| formula | symmetry | theory | result | expt. |
|---|---|---|---|---|
| BaSrTi$_{2}$O$_{6}$ (BST50) | R3m, No. 160 | HSE06 hybrid DFT | calculated band gap 3.58 eV | Ba0.5Sr0.5TiO3 (alloy, Pm-3m): optical gap 3.2 eV (film, spin-coated at 8000 rpm on Si, annealed at 850 C, Tauc plot from reflectance) |
| alpha-magnesium bismuthide | P$\bar{3}$m1, No. 164 | revPBE+D3(BJ) | formation energy -0.18 eV/atom | formation enthalpy -36.5 kcal/mol |
| W4Mo3 | I4/mmm | PET-OMAD-S (machine-learned potential) | formation energy 0.00 eV/atom | - |
| Ba2CaPbO | P4/mmm | HSE06 hybrid DFT | calculated band gap 0.00 eV | - |